| compound | space group | system | theory | remark | result |
|---|---|---|---|---|---|
| BaSrHf2O6 | P4/mmm | - | DFT-PBE | - | a-axis length 5.919 angstrom; c 4.184 angstrom; crystallographic density Dx 7.679 g/cm3; mean nearest-neighbour (NN) spacing 2.264 angstrom |
| InBAl2P4 | Pm | - | PET-OMat-S+D3(BJ) (machine-learned potential) | without LO-TO splitting | top zone-centre optical mode 650 1/cm |
| In1 Li1 O1 | Pmmm | external pressure of 9 GPa | DFT-PBEsol | - | volume per atom 12.0 Å^3/atom |
| Hf1 O8 Ti2 V1 | Pmm2 | - | DFT-r2SCAN | - | enthalpy of formation -3.10 eV per atom |
| Al1 Co1 Lu1 | Amm2 | - | DFT-PBE | - | a-axis length 8.329 angstrom; length of lattice vector b 5.309 angstrom; c 9.074 angstrom |
| In1 N8 Sc6 Y1 | Cmmm | (001)-plane biaxial strain: +1.5% | DFT-r2SCAN | - | computed energy band gap 0.81 eV |
| Ni3 Pt1 | Pm-3m | at the lattice parameters of Ni3Fe | DFT-PBE | - | mean nearest-neighbour (NN) spacing 2.506 angstrom; avg. NN distance at the Pt site (12 neighbors) 2.506 angstrom |
| Ge2 Mn1 | I4/mcm | - | DFT-PBE | - | lowest q = 0 optical phonon frequency ν_opt (minus sign if imaginary) 123.0 1/cm |
| Bi4 S1 Se2 Te3 | - | sheet | HSE06@PBE | - | computed energy band gap 1.31 eV |
| Ga1 In1 Se2 | R3m | - | PBE+D3 | - | stiffness matrix element C33 36.37 GPa; stiffness matrix element C44 9.93 GPa |
| Ge1 Sn1 | P6_3mc | - | AM05+SOC | doubtful: it includes the strain energy of another functional's geometry | total-energy difference E − E_R-3m -62.87 meV per atom |
| Hf1 N2 Zr1 | P-6m2 | - | PET-MAD-S 1.6 (machine-learned potential) | - | Hill shear modulus 172.8 GPa; isotropic Young's modulus in the Voigt–Reuss–Hill (VRH) scheme 412.4 GPa; stiffness matrix element C11 463.9 GPa; stiffness matrix element C12 87.05 GPa; stiffness matrix element C13 101.0 GPa; stiffness matrix element C33 517.4 GPa |